When the O atom (of those within 4 Å) whose 1s level changes most at an O vacancy (charge +2) in Ga$_2$O$_3$ in the amorphous phase is calculated with r²SCAN with a full core hole (remark: such values missed their lab check; a learned potential made the glass; some sites aren't minima in HSE06; some sites include a lasting rearrangement of the glass), the mean O K-edge centroid energy for 39 sites (528–548 eV window, 1 eV broadening, calibrated against the experimental ZnO peak) is 538.75 eV, the lowest O K-edge XAS centroid among 39 sites (528–548 eV window, 1 eV broadening, aligned to the experimental peak of ZnO) is 538.31 eV, the spectral centre of mass of the O K-edge absorption (528 to 548 eV, 1 eV smearing, calibrated using the measured peak of ZnO, maximum among 39 sites) is 539.14 eV, the site-to-site variation (1σ) in the O K-edge XAS centroid energy across 39 sites is 0.22 eV, the spectral center of mass of the oxygen K-edge XAS within 528–548 eV, after 1 eV broadening and alignment to the measured ZnO peak, mean over the 34 oxygen sites 3-fold coordinated by gallium is 538.78 eV and the spectral center of mass of the oxygen K-edge XAS within 528–548 eV, after 1 eV broadening and alignment to the measured ZnO peak, mean over the 3 oxygen sites 4-fold coordinated by gallium is 538.57 eV.